{"formula": "ZnNbF6", "sg": "No. 149", "case": "+2.4% biaxial (0001) strain at constant perpendicular cell length", "xc": "PET-OMAD-S (machine-learned potential)", "E_strained − E_unstrained [meV atom⁻¹]": 3.558, "mean in-plane normal stress in the tension-positive convention [GPa]": 1.793}
{"formula": "w-BN", "sg": "P63mc", "case": "+2.4% uniaxial strain along [1-100], other dimensions held", "xc": "r2SCAN", "E_strained − E_unstrained [meV atom⁻¹]": 9.491, "uniaxial normal stress (compression negative) [GPa]": 21.74}
{"formula": "monoclinic Y2O3", "sg": "C2/m", "case": "+0.75% uniaxial strain along [100]", "xc": "PBEsol", "E_strained − E_unstrained [meV atom⁻¹]": 0.308, "uniaxial normal stress (compression negative) [GPa]": 0.980}
{"formula": "YAgSSe", "sg": "No. 35", "case": "uniaxial strain ∥ [010]: +2.25%", "xc": "PET-OMat-S (machine-learned potential)", "E_strained − E_unstrained [meV atom⁻¹]": 2.906, "uniaxial normal stress (compression negative) [GPa]": 1.753}
{"formula": "Ga2Al5P4Sb3", "sg": "No. 160", "case": "biaxial ε_∥ = +3%, (11-20) plane", "xc": "r2SCAN", "E_strained − E_unstrained [meV atom⁻¹]": 19.67, "mean in-plane normal stress in the tension-positive convention [GPa]": 4.168}
{"formula": "RbKAlF5", "sg": "No. 47", "case": "shear strain of +1.5% between the [010] and [100] directions", "xc": "SevenNet-0 (machine-learned potential)", "E_strained − E_unstrained [meV atom⁻¹]": 0.123, "shear stress [GPa]": 0.145}
{"formula": "NaLi2BiI6", "sg": "No. 146", "case": "biaxial ε_∥ = +3%, (0001) plane", "xc": "AM05", "E_strained − E_unstrained [meV atom⁻¹]": 4.744, "mean in-plane normal stress in the tension-positive convention [GPa]": 0.700}
{"formula": "CsHF", "sg": "No. 12", "case": "+1.5% [100] uniaxial strain, lateral dimensions fixed", "xc": "PBEsol", "E_strained − E_unstrained [meV atom⁻¹]": 0.615, "uniaxial normal stress (compression negative) [GPa]": 0.554}
{"formula": "Na2GeN2", "sg": "No. 139", "case": "biaxial ε_∥ = -1.5%, (100) plane", "xc": "r2SCAN", "E_strained − E_unstrained [meV atom⁻¹]": 3.015, "mean in-plane normal stress in the tension-positive convention [GPa]": -2.032}
{"formula": "LiZnP", "sg": "F-43m", "case": "-1% biaxial strain in the (111) plane", "xc": "PBEsol+D3", "E_strained − E_unstrained [meV atom⁻¹]": 1.633, "mean in-plane normal stress in the tension-positive convention [GPa]": -1.792}
{"formula": "Ca3SnF2", "sg": "No. 63", "case": "biaxial ε_∥ = +0.8%, (001) plane", "xc": "PET-MAD-S 1.6 (machine-learned potential)", "E_strained − E_unstrained [meV atom⁻¹]": 0.792, "mean in-plane normal stress in the tension-positive convention [GPa]": 0.649}
{"formula": "SiGe", "sg": "No. 166", "case": "biaxial ε_∥ = +1%, (11-20) plane", "xc": "WC", "E_strained − E_unstrained [meV atom⁻¹]": 2.392, "mean in-plane normal stress in the tension-positive convention [GPa]": 1.741}
{"formula": "GaBAs2", "sg": "No. 156", "case": "biaxial ε_∥ = -1.2%, (0001) plane", "xc": "PBEsol", "E_strained − E_unstrained [meV atom⁻¹]": 3.593, "mean in-plane normal stress in the tension-positive convention [GPa]": -2.697}
{"formula": "ZrGeO4", "sg": "Cmmm", "case": "+3% biaxial strain in the (001) plane", "xc": "r2SCAN", "E_strained − E_unstrained [meV atom⁻¹]": 22.60, "mean in-plane normal stress in the tension-positive convention [GPa]": 10.28}
{"formula": "Cu3Ti-type Cu3Sn", "case": "biaxial ε_∥ = -3.6%, (010) plane", "xc": "PBEsol", "remark": "doubtful", "E_strained − E_unstrained [meV atom⁻¹]": 19.53}
{"formula": "Sc3In3Al2N8", "sg": "No. 10", "case": "-3% [010] uniaxial strain, lateral dimensions fixed", "xc": "PBEsol", "E_strained − E_unstrained [meV atom⁻¹]": 13.22, "uniaxial normal stress (compression negative) [GPa]": -13.28}
{"formula": "Be4SO3", "sg": "No. 38", "case": "biaxial ε_∥ = -2%, (001) plane", "xc": "SevenNet-0 (machine-learned potential)", "E_strained − E_unstrained [meV atom⁻¹]": 8.050, "mean in-plane normal stress in the tension-positive convention [GPa]": -7.531}
{"formula": "TiS3", "sg": "No. 63", "case": "biaxial ε_∥ = +0.75%, (010) plane", "xc": "r2SCAN+D3(BJ)", "E_strained − E_unstrained [meV atom⁻¹]": 1.040, "mean in-plane normal stress in the tension-positive convention [GPa]": 1.173}
{"formula": "NiCuSb2", "sg": "No. 164", "case": "+2% biaxial (11-20) strain at constant perpendicular cell length", "xc": "CHGNet 0.3.0 (machine-learned potential)", "E_strained − E_unstrained [meV atom⁻¹]": 8.549, "mean in-plane normal stress in the tension-positive convention [GPa]": 3.392}
{"formula": "Cu2CdSnTe4", "sg": "No. 121", "case": "+2.25% [100] uniaxial strain, lateral dimensions fixed", "xc": "PET-MAD-S 1.6 (machine-learned potential)", "E_strained − E_unstrained [meV atom⁻¹]": 2.793, "uniaxial normal stress (compression negative) [GPa]": 1.321}
{"formula": "ZnAl2Se4", "sg": "No. 121", "case": "biaxial ε_∥ = -2%, (110) plane", "xc": "PBEsol", "E_strained − E_unstrained [meV atom⁻¹]": 6.309, "mean in-plane normal stress in the tension-positive convention [GPa]": -2.233}
{"formula": "MgInAlO4", "sg": "No. 160", "case": "uniaxial strain ∥ [0001]: +1%", "xc": "r2SCAN", "E_strained − E_unstrained [meV atom⁻¹]": 0.657, "uniaxial normal stress (compression negative) [GPa]": 2.107}
{"formula": "SnGeO4", "sg": "No. 119", "case": "biaxial ε_∥ = -2.4%, (001) plane", "xc": "rigid-ion Morse (force field)", "E_strained − E_unstrained [meV atom⁻¹]": 15.39, "mean in-plane normal stress in the tension-positive convention [GPa]": -8.864}
{"formula": "HfSc3Ta4Ga4", "sg": "I4mm", "case": "-1.5% uniaxial strain along [100]", "xc": "SevenNet-0 (machine-learned potential)", "E_strained − E_unstrained [meV atom⁻¹]": -0.502, "uniaxial normal stress (compression negative) [GPa]": 0.456}
{"formula": "Ag4TeS7", "sg": "No. 1", "case": "+3.6% biaxial (001) strain at constant perpendicular cell length", "xc": "PET-OMat-S (machine-learned potential)", "E_strained − E_unstrained [meV atom⁻¹]": 11.70, "mean in-plane normal stress in the tension-positive convention [GPa]": 2.054}
{"formula": "Al2NP", "sg": "No. 160", "case": "biaxial ε_∥ = -3%, (0001) plane", "xc": "N12", "E_strained − E_unstrained [meV atom⁻¹]": 18.02, "mean in-plane normal stress in the tension-positive convention [GPa]": -5.546}
{"formula": "Y2O2Se", "sg": "No. 164", "case": "uniaxial strain ∥ [11-20]: -1%", "xc": "PET-OMAD-S (machine-learned potential)", "E_strained − E_unstrained [meV atom⁻¹]": 0.796, "uniaxial normal stress (compression negative) [GPa]": -1.484}
{"formula": "CsAg2RhF6", "sg": "No. 148", "case": "uniaxial strain ∥ [11-20]: -0.8%", "xc": "PBEsol", "E_strained − E_unstrained [meV atom⁻¹]": 0.090, "uniaxial normal stress (compression negative) [GPa]": -0.204}
{"formula": "CdZn3SeTe3", "sg": "Amm2", "case": "-0.5% biaxial strain in the (010) plane", "xc": "Stillinger-Weber (force field)", "E_strained − E_unstrained [meV atom⁻¹]": 0.408, "mean in-plane normal stress in the tension-positive convention [GPa]": -0.459}
{"formula": "InAl4PAs4", "sg": "No. 160", "case": "biaxial ε_∥ = +1%, (0001) plane", "xc": "PET-OMat-S+D3(BJ) (machine-learned potential)", "E_strained − E_unstrained [meV atom⁻¹]": 2.134, "mean in-plane normal stress in the tension-positive convention [GPa]": 1.453}
{"formula": "SrNbNO2", "sg": "P4mm", "case": "+4.5% shear strain between [100] and [001]", "xc": "PBEsol", "E_strained − E_unstrained [meV atom⁻¹]": 6.003, "shear stress [GPa]": 3.155}
{"formula": "Pd5Ag3", "sg": "No. 65", "case": "uniaxial strain ∥ [010]: -0.8%", "xc": "EAM (force field)", "E_strained − E_unstrained [meV atom⁻¹]": 0.198, "uniaxial normal stress (compression negative) [GPa]": -0.513}